Calculated properties

TM run on PrAgAl3 [I4mm] (remark: doubtful: the cell isn't fully relaxed) finished: magnetic moment = 0.5 μ_B/atom
PET-MAD-S 1.6 (machine-learned potential) run on Zr₇C₃N₄ [R3̄m, No. 166], -1% uniaxial strain parallel to [112̄0] finished: cell volume per atom = 13 A^3/atom
HSE06 run on Ca2SnO4 [Pbam], +1.5% biaxial strain in the (001) plane finished: computed smallest direct gap = 4.505 eV, total energy per atom referenced to zero strain = 4.528 meV atom⁻¹, average in-plane stress (σxx + σyy)/2 (tensile > 0) = 3.840 GPa [observed: unstrained Ca2SnO4 (Pbam): band gap = 5.05 eV]
HSE06 run on BaAl₂HfO₆ [R32, No. 155] finished: cell volume per atom = 11 A^3/atom